Calculated properties

PW6B95-D3(BJ)//ωB97X-D3(BJ) run on the gas-phase oxidative addition Mo(CH2CHCH2)Cp(CO) + SiH2Cl2 → Mo(CH2CHCH2)(SiH2Cl)CpCl(CO) (remark: the same calculation in ωB97M-V missed its lab check on transition metals' reaction enthalpies) finished: heat of reaction ΔH at 298 K = -100.0 kJ/mol
optB88-vdW//PBE0-D3(BJ) run on gas-phase reaction CH2CCHC(CH2)OH → CH2C(OH)CHCCH + H (remark: not checked against measurements) finished: ΔH_rxn at 298 K = 344.0 kJ/mol